{"formula": "Sc-substituted wurtzite GaN (50% cation-site substitution)", "case": "(0001) film, ε_xx = ε_yy = -1%, single SQS cell (Ga₂₄Sc₂₄N₄₈)", "xc": "DFT (LDA)", "remark": "not checked against measurements", "longitudinal sound speed along c at open circuit [km/s]": 6.57}
{"formula": "wz-GaN with Sc on 25% of all cation sites, ordered into alternate cation layers along c", "case": "Ga₃₆Sc₁₂N₄₈ periodic cell, no epitaxial constraint, relaxed lattice", "xc": "hybrid DFT (HSE06)", "remark": "not checked against measurements", "longitudinal sound speed along c at open circuit [km/s]": 7.59}
{"formula": "zinc- and hafnium-codoped wurtzite Al₀.₆₇Sc₀.₃₃N, with 2.08% and 2.08% of cation sites occupied, respectively", "case": "unstressed, disorder represented by a single Al₃₀Sc₁₆HfZnN₄₈ quasirandom cell", "xc": "hybrid DFT (HSE06)", "longitudinal sound speed along c at open circuit [km/s]": 8.43}
{"formula": "wurtzite ZnO with uncompensated vacancies on 6.25% of the O sites", "case": "stress-free, Zn48O45 cell", "xc": "DFT (PBEsol)", "remark": "not checked against measurements", "longitudinal sound speed along c at open circuit [km/s]": 5.96}
{"formula": "wurtzite ZnO with Ca on 16.7% of the cation sites", "case": "stress-free, one quasi-random Zn40Ca8O48 cell", "xc": "r²SCAN+rVV10", "remark": "not checked against measurements", "longitudinal sound speed along c at open circuit [km/s]": 6.02}
{"formula": "magnesium- and titanium-codoped wurtzite AlN, with 8.33% and 8.33% of cation sites occupied, respectively", "case": "(0001) film, ε_xx = ε_yy = +2%, single SQS cell (Al₄₀Mg₄Ti₄N₄₈)", "xc": "DFT (r2SCAN)", "remark": "not checked against measurements", "longitudinal sound speed along c at open circuit [km/s]": 9.74}
{"formula": "beryllium- and titanium-codoped wurtzite AlN, with 12.5% and 12.5% of cation sites occupied, respectively", "case": "unstressed, disorder represented by a single Al₃₆Be₆Ti₆N₄₈ quasirandom cell", "xc": "r²SCAN+rVV10", "longitudinal sound speed along c at open circuit [km/s]": 9.89}
{"formula": "zinc- and hafnium-codoped wurtzite GaN, with 4.17% and 4.17% of cation sites occupied, respectively", "case": "unstressed, disorder represented by a single Ga₄₄Zn₂Hf₂N₄₈ quasirandom cell", "xc": "hybrid DFT (HSE06)", "remark": "not checked against measurements", "longitudinal sound speed along c at open circuit [km/s]": 7.73}
{"formula": "Y-substituted wurtzite GaN (41.7% cation-site substitution)", "case": "unstressed, disorder represented by a single Ga₂₈Y₂₀N₄₈ quasirandom cell", "xc": "DFT (PBEsol)", "remark": "not checked against measurements", "longitudinal sound speed along c at open circuit [km/s]": 6.07}
{"formula": "In-substituted wurtzite AlN (41.7% cation-site substitution)", "case": "unstressed, disorder represented by a single Al₂₈In₂₀N₄₈ quasirandom cell", "xc": "r²SCAN+rVV10", "longitudinal sound speed along c at open circuit [km/s]": 8.02}
{"formula": "wurtzite GaN with B on 4.17% of the cation sites", "case": "(0001) film at +1% biaxial strain, one quasi-random Ga46B2N48 cell", "xc": "DFT (LDA)", "remark": "not checked against measurements", "longitudinal sound speed along c at open circuit [km/s]": 8.13}
{"formula": "zinc- and hafnium-codoped wurtzite AlN, with 16.7% and 16.7% of cation sites occupied, respectively", "case": "unstressed, disorder represented by a single Al₃₂Zn₈Hf₈N₄₈ quasirandom cell", "xc": "r²SCAN+rVV10", "longitudinal sound speed along c at open circuit [km/s]": 7.56}
{"formula": "zinc- and zirconium-codoped wurtzite AlN, with 8.33% and 8.33% of cation sites occupied, respectively", "case": "(0001) film, ε_xx = ε_yy = -1%, single SQS cell (Al₄₀Zn₄Zr₄N₄₈)", "xc": "DFT (r2SCAN)", "remark": "not checked against measurements", "longitudinal sound speed along c at open circuit [km/s]": 9.84}
{"formula": "sodium- and indium-codoped wurtzite ZnO, with 8.33% and 8.33% of cation sites occupied, respectively", "case": "unstressed, disorder represented by a single Zn₄₀Na₄In₄O₄₈ quasirandom cell", "xc": "r²SCAN+rVV10", "remark": "not checked against measurements", "longitudinal sound speed along c at open circuit [km/s]": 5.95}
{"formula": "Al-doped wurtzite Zn₀.₆₇Mg₀.₃₃O with Al on 4.17% of cation sites and charge-compensating vacancies on 2.08% of cation sites", "case": "unstressed, disorder represented by a single Zn₂₉Mg₁₆Al₂O₄₈ quasirandom cell", "xc": "DFT (r2SCAN)", "remark": "not checked against measurements", "longitudinal sound speed along c at open circuit [km/s]": 6.77}
{"formula": "zinc- and molybdenum-codoped wurtzite AlN, with 12.5% and 4.17% of cation sites occupied, respectively", "case": "unstressed, disorder represented by a single Al₄₀Zn₆Mo₂N₄₈ quasirandom cell", "xc": "hybrid DFT (HSE06)", "longitudinal sound speed along c at open circuit [km/s]": 9.55}
{"formula": "wurtzite GaN with Gd on 8.33% of the cation sites", "case": "stress-free, one quasi-random Ga44Gd4N48 cell", "xc": "hybrid DFT (HSE06)", "remark": "not checked against measurements", "longitudinal sound speed along c at open circuit [km/s]": 7.37}
{"formula": "Mg-substituted wurtzite ZnO (50% cation-site substitution)", "case": "(0001) film, ε_xx = ε_yy = -2%, single SQS cell (Zn₂₄Mg₂₄O₄₈)", "xc": "DFT (r2SCAN)", "remark": "not checked against measurements", "longitudinal sound speed along c at open circuit [km/s]": 7.58}
{"formula": "calcium- and zirconium-codoped wurtzite GaN, with 4.17% and 4.17% of cation sites occupied, respectively", "case": "unstressed, disorder represented by a single Ga₄₄Ca₂Zr₂N₄₈ quasirandom cell", "xc": "DFT (r2SCAN)", "remark": "not checked against measurements", "longitudinal sound speed along c at open circuit [km/s]": 7.67}
{"formula": "wurtzite AlN with Zn on 16.7% of the cation sites and Si on 16.7% of the cation sites", "case": "(0001) film at +1% biaxial strain, one quasi-random Al32Zn8Si8N48 cell", "xc": "r²SCAN+rVV10", "remark": "not checked against measurements", "longitudinal sound speed along c at open circuit [km/s]": 10.13}
{"formula": "magnesium- and titanium-codoped wurtzite AlN, with 25% and 25% of cation sites occupied, respectively", "case": "unstressed, disorder represented by a single Al₂₄Mg₁₂Ti₁₂N₄₈ quasirandom cell", "xc": "DFT (LDA)", "longitudinal sound speed along c at open circuit [km/s]": 8.29}
{"formula": "wurtzite GaN with Ca on 4.17% of the cation sites and Ta on 2.08% of the cation sites", "case": "stress-free, one quasi-random Ga45Ca2TaN48 cell", "xc": "DFT (r2SCAN)", "remark": "not checked against measurements", "longitudinal sound speed along c at open circuit [km/s]": 7.71}
{"formula": "wurtzite-type AlN doped with silicon on 8.33% of the cation sites and carbon on 8.33% of the anion sites", "case": "unstressed, disorder represented by a single Al₄₄Si₄C₄N₄₄ quasirandom cell", "xc": "r²SCAN+rVV10", "longitudinal sound speed along c at open circuit [km/s]": 11.19}
{"formula": "wurtzite Al0.67Sc0.33N with B on 16.7% of the cation sites", "case": "(0001) film at +3% biaxial strain, one quasi-random Al24Sc16B8N48 cell", "xc": "DFT (PBEsol)", "remark": "not checked against measurements", "longitudinal sound speed along c at open circuit [km/s]": 7.85}
{"formula": "Sc-substituted wurtzite GaN (45.8% cation-site substitution)", "case": "unstressed, disorder represented by a single Ga₂₆Sc₂₂N₄₈ quasirandom cell", "xc": "DFT (PBEsol)", "remark": "not checked against measurements", "longitudinal sound speed along c at open circuit [km/s]": 6.59}
{"formula": "In-substituted wurtzite AlN (33.3% cation-site substitution)", "case": "(0001) film, ε_xx = ε_yy = 0%, single SQS cell (Al₃₂In₁₆N₄₈)", "xc": "DFT (r2SCAN)", "remark": "not checked against measurements", "longitudinal sound speed along c at open circuit [km/s]": 8.45}
{"formula": "Al-substituted wurtzite Ga₀.₇₅Sc₀.₂₅N (50% cation-site substitution)", "case": "unstressed, disorder represented by a single Al₂₄Sc₁₂Ga₁₂N₄₈ quasirandom cell", "xc": "DFT (LDA)", "remark": "not checked against measurements", "longitudinal sound speed along c at open circuit [km/s]": 8.33}
{"formula": "Lu-substituted wurtzite GaN (16.7% cation-site substitution)", "case": "(0001) film, ε_xx = ε_yy = 0%, single SQS cell (Ga₄₀Lu₈N₄₈)", "xc": "DFT (LDA)", "remark": "not checked against measurements", "longitudinal sound speed along c at open circuit [km/s]": 6.63}
{"formula": "Gd-substituted wurtzite AlN (16.7% cation-site substitution)", "case": "(0001) film, ε_xx = ε_yy = +2%, single SQS cell (Al₄₀Gd₈N₄₈)", "xc": "r²SCAN+rVV10", "remark": "not checked against measurements", "longitudinal sound speed along c at open circuit [km/s]": 8.32}
{"formula": "strontium- and tin-codoped wurtzite AlN, with 8.33% and 8.33% of cation sites occupied, respectively", "case": "unstressed, disorder represented by a single Al₄₀Sr₄Sn₄N₄₈ quasirandom cell", "xc": "DFT (r2SCAN)", "longitudinal sound speed along c at open circuit [km/s]": 9.21}
{"formula": "Zr-doped wurtzite AlN with Zr on 6.25% of cation sites and charge-compensating vacancies on 2.08% of cation sites", "case": "(0001) film, ε_xx = ε_yy = +1%, single SQS cell (Al₄₄Zr₃N₄₈)", "xc": "DFT (LDA)", "remark": "not checked against measurements", "longitudinal sound speed along c at open circuit [km/s]": 9.75}
{"formula": "B-substituted wurtzite Al₀.₇₅Sc₀.₂₅N (4.17% cation-site substitution)", "case": "unstressed, disorder represented by a single Al₃₄Sc₁₂B₂N₄₈ quasirandom cell", "xc": "DFT (PBEsol)", "longitudinal sound speed along c at open circuit [km/s]": 9.00}